PBEsol gives cubic CCd$_{2}$Th$_{3}$ (space group P4$_{1}$32) an ω$_{p}$,min over all directions of 1.60 eV, an ω$_{p}$ (maximum over directions) of 1.60 eV, an rms group velocity of electrons at the Fermi energy of 1.81 10⁵ m/s, a ρ$_{0λ}$ of 38.2 10⁻¹⁶ Ω m², a best-axis resistivity scaling figure of merit ρ$_{0}$ × λ of 38.2 10⁻¹⁶ Ω m² and a (ρλ)_max (worst axis) of 38.2 10⁻¹⁶ Ω m².

PBEsol predicts that hexagonal RhZr$_{2}$ (space group P6$_{2}$22) has an ω$_{p}$,min over all directions of 1.63 eV, an ω$_{p}$ (maximum over directions) of 2.01 eV, an rms group velocity of electrons at the Fermi energy of 1.48 10⁵ m/s, a ρ$_{0λ}$ of 25.6 10⁻¹⁶ Ω m², a best-axis resistivity scaling figure of merit ρ$_{0}$ × λ of 20.1 10⁻¹⁶ Ω m² and a (ρλ)_max (worst axis) of 29.7 10⁻¹⁶ Ω m².

r²SCAN predicts that trigonal AlNiSi$_{2}$ (space group P3m1) has an ω$_{p}$,min over all directions of 0.14 eV, an ω$_{p}$ (maximum over directions) of 5.11 eV, an rms group velocity of electrons at the Fermi energy of 6.41 10⁵ m/s, a ρ$_{0λ}$ of 19.5 10⁻¹⁶ Ω m², a best-axis resistivity scaling figure of merit ρ$_{0}$ × λ of 13.0 10⁻¹⁶ Ω m² and a transport spin polarization (negative if minority spins dominate) of 0.0 %.

PBEsol gives hexagonal Ba$_{3}$IrN$_{3}$ (space group P6$_{3}$/m) an ω$_{p}$,min over all directions of 0.71 eV, an ω$_{p}$ (maximum over directions) of 3.56 eV, an rms group velocity of electrons at the Fermi energy of 2.48 10⁵ m/s, a ρ$_{0λ}$ of 29.6 10⁻¹⁶ Ω m², a best-axis resistivity scaling figure of merit ρ$_{0}$ × λ of 11.1 10⁻¹⁶ Ω m² and a (ρλ)_max (worst axis) of 182.2 10⁻¹⁶ Ω m².

r²SCAN predicts that cubic N$_{4}$ScZr$_{3}$ (space group Pm$\bar{3}$m) has an ω$_{p}$,min over all directions of 7.64 eV, an ω$_{p}$ (maximum over directions) of 7.64 eV, an rms group velocity of electrons at the Fermi energy of 9.97 10⁵ m/s, a ρ$_{0λ}$ of 8.5 10⁻¹⁶ Ω m², a best-axis resistivity scaling figure of merit ρ$_{0}$ × λ of 8.5 10⁻¹⁶ Ω m² and a (ρλ)_max (worst axis) of 8.5 10⁻¹⁶ Ω m².

r²SCAN gives C15 LaRh2 (space group Fd-3m) an ω$_{p}$,min over all directions of 3.69 eV, an ω$_{p}$ (maximum over directions) of 3.69 eV, an rms group velocity of electrons at the Fermi energy of 4.83 10⁵ m/s, a ρ$_{0λ}$ of 17.9 10⁻¹⁶ Ω m², a best-axis resistivity scaling figure of merit ρ$_{0}$ × λ of 17.9 10⁻¹⁶ Ω m² and a (ρλ)_max (worst axis) of 17.9 10⁻¹⁶ Ω m².

r²SCAN+rVV10 gives rhombohedral PtTe (space group R$\bar{3}$m) an ω$_{p}$,min over all directions of 4.91 eV, an ω$_{p}$ (maximum over directions) of 6.64 eV, an rms group velocity of electrons at the Fermi energy of 8.63 10⁵ m/s, a ρ$_{0λ}$ of 11.7 10⁻¹⁶ Ω m², a best-axis resistivity scaling figure of merit ρ$_{0}$ × λ of 10.1 10⁻¹⁶ Ω m² and a (ρλ)_max (worst axis) of 17.4 10⁻¹⁶ Ω m².

r²SCAN predicts that Ti3Mo2Si3C (space group P63/mcm) has an ω$_{p}$,min over all directions of 3.18 eV, an ω$_{p}$ (maximum over directions) of 4.12 eV, an rms group velocity of electrons at the Fermi energy of 3.64 10⁵ m/s, a ρ$_{0λ}$ of 15.1 10⁻¹⁶ Ω m², a best-axis resistivity scaling figure of merit ρ$_{0}$ × λ of 11.5 10⁻¹⁶ Ω m² and a (ρλ)_max (worst axis) of 17.9 10⁻¹⁶ Ω m².

r²SCAN gives CoSi (space group P-62m) an ω$_{p}$,min over all directions of 2.21 eV, an ω$_{p}$ (maximum over directions) of 8.69 eV, an rms group velocity of electrons at the Fermi energy of 7.36 10⁵ m/s, a ρ$_{0λ}$ of 12.8 10⁻¹⁶ Ω m², a best-axis resistivity scaling figure of merit ρ$_{0}$ × λ of 4.9 10⁻¹⁶ Ω m² and a (ρλ)_max (worst axis) of 63.6 10⁻¹⁶ Ω m².

r²SCAN+rVV10 gives monoclinic Cu$_{4}$Na$_{3}$Se$_{4}$ (space group C2/m) an ω$_{p}$,min over all directions of 0.30 eV, an ω$_{p}$ (maximum over directions) of 3.97 eV, an rms group velocity of electrons at the Fermi energy of 3.58 10⁵ m/s, a ρ$_{0λ}$ of 37.1 10⁻¹⁶ Ω m², a best-axis resistivity scaling figure of merit ρ$_{0}$ × λ of 12.7 10⁻¹⁶ Ω m² and a transport spin polarization (negative if minority spins dominate) of 0.0 %.

r²SCAN predicts that rhombohedral H$_{4}$HfMg (space group R$\bar{3}$m) has an ω$_{p}$,min over all directions of 1.39 eV, an ω$_{p}$ (maximum over directions) of 5.38 eV, an rms group velocity of electrons at the Fermi energy of 7.58 10⁵ m/s, a ρ$_{0λ}$ of 18.8 10⁻¹⁶ Ω m², a best-axis resistivity scaling figure of merit ρ$_{0}$ × λ of 12.9 10⁻¹⁶ Ω m² and a (ρλ)_max (worst axis) of 199.7 10⁻¹⁶ Ω m².

r²SCAN predicts that trigonal BaCaCu$_{2}$P$_{2}$ (space group P$\bar{3}$m1) has an ω$_{p}$,min over all directions of 0.66 eV, an ω$_{p}$ (maximum over directions) of 1.73 eV, an rms group velocity of electrons at the Fermi energy of 3.15 10⁵ m/s, a ρ$_{0λ}$ of 85.0 10⁻¹⁶ Ω m², a best-axis resistivity scaling figure of merit ρ$_{0}$ × λ of 62.6 10⁻¹⁶ Ω m² and a (ρλ)_max (worst axis) of 297.5 10⁻¹⁶ Ω m².

PBE predicts that hexagonal CIY$_{2}$ (space group P6$_{3}$/mmc) has an ω$_{p}$,min over all directions of 1.52 eV, an ω$_{p}$ (maximum over directions) of 3.27 eV, an rms group velocity of electrons at the Fermi energy of 3.39 10⁵ m/s, a ρ$_{0λ}$ of 22.2 10⁻¹⁶ Ω m², a best-axis resistivity scaling figure of merit ρ$_{0}$ × λ of 16.6 10⁻¹⁶ Ω m² and a (ρλ)_max (worst axis) of 67.8 10⁻¹⁶ Ω m².

PBEsol gives monoclinic AlCoTh (space group C2/m) an ω$_{p}$,min over all directions of 2.59 eV, an ω$_{p}$ (maximum over directions) of 3.39 eV, an rms group velocity of electrons at the Fermi energy of 3.78 10⁵ m/s, a ρ$_{0λ}$ of 22.1 10⁻¹⁶ Ω m², a best-axis resistivity scaling figure of merit ρ$_{0}$ × λ of 18.3 10⁻¹⁶ Ω m² and a (ρλ)_max (worst axis) of 28.5 10⁻¹⁶ Ω m².

PBEsol gives hexagonal Cs$_{2}$Mo$_{3}$Te$_{3}$ (space group P$\bar{6}$m2) an ω$_{p}$,min over all directions of 0.64 eV, an ω$_{p}$ (maximum over directions) of 3.29 eV, an rms group velocity of electrons at the Fermi energy of 3.30 10⁵ m/s, a ρ$_{0λ}$ of 50.2 10⁻¹⁶ Ω m², a best-axis resistivity scaling figure of merit ρ$_{0}$ × λ of 19.6 10⁻¹⁶ Ω m² and a (ρλ)_max (worst axis) of 230.8 10⁻¹⁶ Ω m².

r²SCAN predicts that hexagonal NiPSr (space group P6$_{3}$/mmc) has an ω$_{p}$,min over all directions of 0.85 eV, an ω$_{p}$ (maximum over directions) of 5.31 eV, an rms group velocity of electrons at the Fermi energy of 4.50 10⁵ m/s, a ρ$_{0λ}$ of 14.2 10⁻¹⁶ Ω m², a best-axis resistivity scaling figure of merit ρ$_{0}$ × λ of 9.7 10⁻¹⁶ Ω m² and a (ρλ)_max (worst axis) of 199.9 10⁻¹⁶ Ω m².

r²SCAN predicts that tetragonal B$_{2}$BaRh$_{2}$ (space group I4/mmm) has an ω$_{p}$,min over all directions of 2.39 eV, an ω$_{p}$ (maximum over directions) of 3.43 eV, an rms group velocity of electrons at the Fermi energy of 5.39 10⁵ m/s, a ρ$_{0λ}$ of 28.6 10⁻¹⁶ Ω m², a best-axis resistivity scaling figure of merit ρ$_{0}$ × λ of 24.2 10⁻¹⁶ Ω m² and a (ρλ)_max (worst axis) of 45.2 10⁻¹⁶ Ω m².

r²SCAN gives hexagonal GeHf$_{2}$P (space group P6$_{3}$/mmc) an ω$_{p}$,min over all directions of 2.84 eV, an ω$_{p}$ (maximum over directions) of 4.28 eV, an rms group velocity of electrons at the Fermi energy of 4.43 10⁵ m/s, a ρ$_{0λ}$ of 15.2 10⁻¹⁶ Ω m², a best-axis resistivity scaling figure of merit ρ$_{0}$ × λ of 12.2 10⁻¹⁶ Ω m² and a (ρλ)_max (worst axis) of 29.5 10⁻¹⁶ Ω m².

r²SCAN predicts that hexagonal MoNiP$_{2}$ (space group P6$_{3}$/mmc) has an ω$_{p}$,min over all directions of 3.34 eV, an ω$_{p}$ (maximum over directions) of 3.51 eV, an rms group velocity of electrons at the Fermi energy of 4.78 10⁵ m/s, a ρ$_{0λ}$ of 20.8 10⁻¹⁶ Ω m², a best-axis resistivity scaling figure of merit ρ$_{0}$ × λ of 20.1 10⁻¹⁶ Ω m² and a (ρλ)_max (worst axis) of 21.2 10⁻¹⁶ Ω m².

r²SCAN predicts that NaCu2S2 (space group P-3m1) has an ω$_{p}$,min over all directions of 1.45 eV, an ω$_{p}$ (maximum over directions) of 3.27 eV, an rms group velocity of electrons at the Fermi energy of 2.84 10⁵ m/s, a ρ$_{0λ}$ of 18.5 10⁻¹⁶ Ω m², a best-axis resistivity scaling figure of merit ρ$_{0}$ × λ of 13.7 10⁻¹⁶ Ω m² and a (ρλ)_max (worst axis) of 65.4 10⁻¹⁶ Ω m².

PBEsol predicts that NaTc3O9 (space group P-3m1) has an ω$_{p}$,min over all directions of 5.08 eV, an ω$_{p}$ (maximum over directions) of 5.43 eV, an rms group velocity of electrons at the Fermi energy of 6.95 10⁵ m/s, a ρ$_{0λ}$ of 12.3 10⁻¹⁶ Ω m², a best-axis resistivity scaling figure of merit ρ$_{0}$ × λ of 11.7 10⁻¹⁶ Ω m² and a (ρλ)_max (worst axis) of 13.4 10⁻¹⁶ Ω m².

r²SCAN gives hexagonal Ca$_{2}$Cu$_{3}$NaSb$_{3}$ (space group P6$_{3}$22) an ω$_{p}$,min over all directions of 0.57 eV, an ω$_{p}$ (maximum over directions) of 4.07 eV, an rms group velocity of electrons at the Fermi energy of 7.37 10⁵ m/s, a ρ$_{0λ}$ of 33.8 10⁻¹⁶ Ω m², a best-axis resistivity scaling figure of merit ρ$_{0}$ × λ of 22.7 10⁻¹⁶ Ω m² and a transport spin polarization (negative if minority spins dominate) of 0.0 %.

PBE predicts that hexagonal Ba$_{4}$CdSn$_{6}$ (space group P$\bar{6}$m2) has an ω$_{p}$,min over all directions of 0.96 eV, an ω$_{p}$ (maximum over directions) of 2.55 eV, an rms group velocity of electrons at the Fermi energy of 2.67 10⁵ m/s, a ρ$_{0λ}$ of 53.2 10⁻¹⁶ Ω m², a best-axis resistivity scaling figure of merit ρ$_{0}$ × λ of 24.2 10⁻¹⁶ Ω m² and a (ρλ)_max (worst axis) of 133.1 10⁻¹⁶ Ω m².

PBEsol predicts that Sr3Ge2N2 (space group P21/m) has an ω$_{p}$,min over all directions of 0.52 eV, an ω$_{p}$ (maximum over directions) of 3.81 eV, an rms group velocity of electrons at the Fermi energy of 5.15 10⁵ m/s, a ρ$_{0λ}$ of 49.6 10⁻¹⁶ Ω m², a best-axis resistivity scaling figure of merit ρ$_{0}$ × λ of 17.5 10⁻¹⁶ Ω m² and a (ρλ)_max (worst axis) of 921.2 10⁻¹⁶ Ω m².